Task: estimate the transition-state theory on r²SCAN+rVV10 result for a single Ni adatom on Pt(100) (remark: this method missed its lab check on barriers).
Answer: rate per path of hopping in the easiest direction (25 °C) 0.00014 s⁻¹, rate per path of hopping in the easiest direction (100 °C) 0.29 s⁻¹, rate per path of hopping in the easiest direction (250 °C) 1700 s⁻¹ and rate per path of hopping in the easiest direction (400 °C) 210000 s⁻¹